Computed values

We ran r2SCAN-L on empressite (AgTe) and found that its E_f is -0.06 eV/atom.